Calculated properties

diamond C(111) (θ_F = ⅔ ML, θ_H = ⅓ ML) under an applied strain of −1% by our DFT code (LDA) -> grafting energy 0.631 eV per site, ionisation potential 6.68 eV, electron affinity 2.54 eV
CN bound to the −1.03%-strained (111) surface of silicon by VASP (PBE) -> grafting energy 0.115 eV per site, ionisation potential 8.84 eV, electron affinity 8.36 eV
F on strained Si(111) (ε = −1.2%) by VASP (PBE) -> grafting energy -0.837 eV per site